First-principles data

Crystal & System & Method & Remark & Result \\
\hline
Ru at an W site in a-WN & mean over sites & r2SCAN & not checked against measurements; a learned potential made the glass; sites were chosen for an easy hop of the host's atom & E_bind to an adjacent W vacancy (> 0 for attraction) -0.34 eV; excess activation energy of vacancy-mediated hopping over W's own (hop barrier difference less vacancy binding) -0.10 eV \\
Mg at an W site in a-WSi2 & mean over sites & RPBE on r²SCAN geometries & not checked against measurements; a learned potential made the glass; sites were chosen for an easy hop of the host's atom & E_bind to an adjacent W vacancy (> 0 for attraction) 0.33 eV \\
Be at an W site in a-W2N & mean over sites & RPBE on r²SCAN geometries & not checked against measurements; a learned potential made the glass; only 2 sites gave a value; sites were chosen for an easy hop of the host's atom & E_bind to an adjacent W vacancy (> 0 for attraction) 0.17 eV; excess activation energy of vacancy-mediated hopping over W's own (hop barrier difference less vacancy binding) -1.11 eV \\
Cu on W's site in amorphous W39Si23N38 & mean over sites & RPBE on r²SCAN geometries & not checked against measurements; a learned potential made the glass; some hops differ from the host atom's; only 2 sites gave a value; sites were chosen for an easy hop of the host's atom & E_bind to an adjacent W vacancy (> 0 for attraction) 0.51 eV; excess activation energy of vacancy-mediated hopping over W's own (hop barrier difference less vacancy binding) -0.91 eV \\